Computed values

Crystal	Space group	Case	Method	Remark	Enthalpy of formation [eV per atom]	measured
tetragonal Mo6AlSi	No. 123	-	DFT (PBEsol)	-	0.04	-
trigonal Nb3TiSi2Sn2	No. 164	P-3m1 order with 5% unlike pairs	MACE-MPA-0 (machine-learned potential)	-	-0.26	-
rhombohedral AuAlO2	No. 160	-	MACE-MPA-0 (machine-learned potential)	doubtful: it relaxed to a cell whose proportions differ from the given one's by over 8%	-1.54	-
tetragonal Na2InH5	No. 123	-	DFT (r2SCAN)	-	0.04	-
trigonal Ni5Co2SiGe3	No. 156	-	DFT (PBEsol)	-	-0.32	-
CrNiPd6	P4/mmm	-	MACE-MPA-0 (machine-learned potential)	not the ground state	-0.02	-
orthorhombic CuPd4In	No. 65	-	vdW-DF-cx	doubtful: it includes the strain energy of another functional's geometry	-0.27	-
cubic Laves phase lanthanum dialuminide	-	-	hybrid DFT (HSE06)	-	-0.57	formation enthalpy -151 kJ/mol, or -0.5217 eV/atom (cubic, 298 K)
tetragonal In2CS	No. 115	-	DFT (PBEsol)	-	0.19	-
tetragonal Ru2RhAl	No. 123	-	DFT (r2SCAN)	-	-0.13	-
monoclinic CoSeCl	No. 12	-	MS-B86bl	doubtful: it includes the strain energy of another functional's geometry	-0.47	-
trigonal ordered ZnSe0.5Te0.5	No. 156	-	DFT (PBEsol)	-	-0.49	-
hexagonal TaW3Te8	No. 187	-	vdW-DF-C09	doubtful: it includes the strain energy of another functional's geometry	-0.04	-
CeWO4	C2/c	-	DFT (PBEsol)	-	-2.66	-
phase III sodium sulphate	-	-	revTPSS	doubtful: it includes the strain energy of another functional's geometry	-1.79	formation enthalpy -330.9 kcal/mol (III, 298 K)
tetragonal lithium orthoniobate	No. 139	-	RPA@r²SCAN	doubtful: it includes the strain energy of another functional's geometry	-2.53	-